Calculated properties

revPBE predicts that an As dopant on a Si site (next to 1 Si and 3 Sn) in Si2Sn (P-3m1) (1/16 substitution) (remark: doubtful) has a ΔE_sub of -0.04 eV.
r2SCAN+D4 predicts that a Si dopant on an As site in AsHO5Zn2 (P-1) (1/4 substitution) has a ΔE_sub of -2.45 eV.
PBE+D3 predicts that an In dopant on a Zn site (site 2 of 2) in ordered Mg0.25Zn0.75O (I-42m) (1/12 substitution) has a ΔE_sub of 0.86 eV.
DFT-LDA predicts that S substituting for Se in trigonal Se (P3221) (1 in 27) (remark: doubtful: it includes the strain energy of another functional's geometry) has a ΔE_sub of 0.01 eV.
DFT-LDA predicts that a P dopant on a S site (site 4 of 7) in ordered WS1.75Se0.25 (Cm) (1/14 substitution) (remark: doubtful: it includes the strain energy of another functional's geometry) has a ΔE_sub of 1.81 eV.
PET-MAD-S 1.6 (machine-learned potential) predicts that Li substituting for Mg in B2 MgSc (Pm-3m) (1 in 16) has a ΔE_sub of 0.46 eV.
DFT (PBE) predicts that Ag substituting for Sc in Sc (Fm-3m) (1 in 27) (remark: doubtful: it includes the strain energy of another functional's geometry) has a ΔE_sub of -0.07 eV.
r2SCAN+rVV10 gives Bi substituting for Te in 2H-WTe2 (P63/mmc) (1 in 16) (remark: doubtful: it includes the strain energy of another functional's geometry) a ΔE_sub of 1.68 eV.
DFT (r2SCAN) predicts that a substitutional Pt impurity in fcc Pd (1/27 substitution) (remark: doubtful: it includes the strain energy of another functional's geometry) has a ΔE_sub of -0.12 eV.
PET-MAD-S 1.6 (machine-learned potential) predicts that a W dopant on a Ti site in ordered Zr0.5Ti0.5N (R-3m) (1/7 substitution) has a ΔE_sub of 4.04 eV.
PET-OMAD-S (machine-learned potential) predicts that a Cl dopant on a S site (next to 1 Nb, 1 Ta and 1 W) in a sheet of NbS8TaW2 (1/24 substitution) has a ΔE_sub of -0.47 eV.
DFT-LDA gives an O dopant on a N site (site 1 of 2) in β-N4Si3 (P63/m) (1/16 substitution) (remark: doubtful: it includes the strain energy of another functional's geometry) a ΔE_sub of 1.32 eV.
MACE-MPA-0 (machine-learned potential) gives an As dopant on a S site (next to 3 Mo) in MoS4Ti (P-6m2) (1/16 substitution) (remark: doubtful: it includes the strain energy of another functional's geometry) a ΔE_sub of 1.29 eV.
DFT-LDA gives a Sn dopant on a Bi site (site 1 of 3) in BiTe (P-3m1) (1/18 substitution) (remark: doubtful: it includes the strain energy of another functional's geometry) a ΔE_sub of 0.02 eV.
DFT (PBEsol) predicts that a Sr dopant on a Ca site in CaN2 (I4/mmm) (1/8 substitution) has a ΔE_sub of 0.22 eV.
DFT-LDA predicts that In substituting for Si (site 1 of 2) in MgZnSi2O6 (R3) (1 in 8) (remark: doubtful) has a ΔE_sub of 6.66 eV.
DFT (PBE) gives a Hf dopant on a Ta site in C2TaZr (R-3m) (1/7 substitution) (remark: doubtful: it includes the strain energy of another functional's geometry) a ΔE_sub of -0.70 eV.
DFT (PBEsol) gives a Li dopant on a Cd site in hexagonal CdS (1/18 substitution) a ΔE_sub of 0.13 eV.
DFT (PBE) gives a Mo dopant on a Ti site in MAX-phase CGeTi2 (1/16 substitution) (remark: doubtful) a ΔE_sub of 1.12 eV.
DFT (PBEsol) predicts that a P dopant on a Ge site in ordered Si0.5Ge0.5 (P3m1) (1/18 substitution) (remark: doubtful) has a ΔE_sub of 0.14 eV.
PET-OMat-S (machine-learned potential) gives a Hf dopant on a Zr site in CN2Nb2Zr (C2/m) (1/5 substitution) a ΔE_sub of -0.09 eV.
PBE+D3 predicts that a Te dopant on a S site in chalcopyrite CuInS2 (I-42d) (1/16 substitution) (remark: doubtful: it includes the strain energy of another functional's geometry) has a ΔE_sub of 0.83 eV.
PET-OMAD-S (machine-learned potential) gives an As dopant on a C site in CIn2Te (R3m) (1/7 substitution) a ΔE_sub of -3.09 eV.
DFT (PBE) predicts that a P dopant on an O site (site 4 of 4) in KLaO6Ti2 (Pmm2) (1/24 substitution) (remark: doubtful: it includes the strain energy of another functional's geometry) has a ΔE_sub of 7.55 eV.